Simulation summary

A15 Mo₃Be by PBE => bulk modulus 228 GPa
cubic LaCu₃O₄ in Pm-3n, cubic by PBE => D_calc 6.72 g/cm3, decomposition energy (negative if stable) 54 meV per atom, cohesive energy per atom 4.80 eV/atom, N(EF) 0.47 per eV per atom
orthorhombic Ag₂PbSiSe₄ in I222, orthorhombic by r2SCAN+rVV10 => magnetic moment 0.00 μ_B/atom
Fe3Co4Al in I41/amd by r²SCAN => largest atomic magnetic moment 3.08 μ_B, magnetisation μ0M 1.91 T, abs(P(EF)) 83 %, energy change from FM to the most stable non-FM ordering 220 meV per magnetic atom
monoclinic Ho₅Tl₃ in C2/m, monoclinic by r²SCAN (remark: 4f moments left out) => magnetic moment 0.00 μ_B/atom
rhombohedral AgOsO₃ in R-3c, rhombohedral by r²SCAN => D_calc 10.18 g/cm3, decomposition energy (negative if stable) 100 meV per atom, cohesive energy per atom 4.65 eV/atom
cubic UCo₃ in Pm-3m, cubic by r²SCAN => bulk modulus 180 GPa
MnPdGe in Pnma by r²SCAN => ΔEf -0.38 eV/atom
hexagonal CsTlO₂ in P6₃/mmc, hexagonal by HSE06+D3 => atomic volume 17.4 Å^3/atom
Sr2CuZnO4 in P4/mmm by r²SCAN => largest atomic magnetic moment 0.47 μ_B, magnetisation μ0M 0.00 T, energy change from FM to the most stable non-FM ordering -87 meV per magnetic atom
CsKCrI5 in P42mc by r²SCAN => D_calc 3.85 g/cm3, decomposition energy (negative if stable) 78 meV per atom, cohesive energy per atom 2.55 eV/atom
CsCl-type FeCo by r²SCAN => modulus of rigidity (G) 119 GPa, tensile modulus 297 GPa